HSE06 on r²SCAN+rVV10 geometries predicts that wurtzite AlN with Si on 6.25% of the cation sites and compensating vacancies on 2.08% of the cation sites ((0001) film at -3% biaxial strain, one quasi-random Al44Si3N48 cell, uniform polarization reversal through the layered hexagonal structure) has a calculated band gap (at the transition state) of 4.76 eV.
r²SCAN+rVV10 gives the reaction H2(g) → H* + H* (dissociative adsorption) at the two atoms of one dimer (bare As and bare As) on clean AlAs(001)-c(4×4)β (the dimer is the middle one of its block, 1.28 nm² cell) (remark: other bonds change too) a length of the new H-As bond in the product (shorter of two) of 1.51 Å and a length of the new H-As bond in the product (longer of two) of 1.56 Å.
r²SCAN+rVV10//rev-vdW-DF2 gives the reaction NH2NH* → NH2N* + H* on Pt(111) (remark: not checked against measurements) a reaction energy (each species adsorbed separately) of 0.12 eV.
rev-vdW-DF2 gives MoCl4* dissociation to MoCl3* + Cl* on Al/Mo(321) with 5.4 Al atoms/nm² (surface cell area 1.11 nm²) (remark: this method missed its lab check on clean surfaces' barriers) an energy of the transition state relative to the gas-phase reactant of -4.52 eV and an energy of the transition state less that on the clean surface, both relative to the gas of 1.38 eV.
a collision-limit estimate on CCSD(T)//PBE0-D3(BJ) predicts that the gas-phase reaction NiCl2(NHMe2) → NiCl2 + HNMe2 (remark: not checked against measurements; the program warned about an electronic state) has a log10 of an upper bound on the high-pressure rate constant in s⁻¹ (200 °C) of 0.8, a log10 of an upper bound on the high-pressure rate constant in s⁻¹ (300 °C) of 3.6 and a log10 of an upper bound on the high-pressure rate constant in s⁻¹ (400 °C) of 5.6.
RPBE//r²SCAN+rVV10 gives the reaction HBr(g) → Br(surface) + 1/2 H2(g) on Br-adsorbed Ru(10-10) (θ = 4.4 Br/nm², initially adsorbate-free surface) (0.92 nm² surface cell) (remark: r2SCAN+rVV10 missed its lab check; r2SCAN+rVV10's magnetism here may be an artefact) a mean reaction energy (from zero up to this coverage) of -1.59 eV.
DFT (LDA) gives Nd-substituted polar orthorhombic HfO2 with Nd on 6.25% of cation sites and 1.56% of the O sites vacant to compensate it (Hf30Nd2O63 SQS (one configuration), (111) film strained biaxially by 0%, collective polarization reversal with role reversal of polar and spacer layers) (remark: the same calculation in r2SCAN+rVV10 missed its lab check; real films switch at far lower fields) an intrinsic coercive field from the path's steepest slope (forward) of 13.7 MV/cm and an intrinsic coercive field from the path's steepest slope (backward) of 7.7 MV/cm.
DD-PBE0 on HSE06 geometries predicts that a Bi substitutional next to an Au substitutional in Si-I (charge -1, spin 1/2, about C1 symmetry, nucleus: Si with 4 Si at 2.32 to 2.36 Å, 6.08 Å from the atom with the most spin) has a net spin on the atom (in its Voronoi cell) of 0.020 electrons.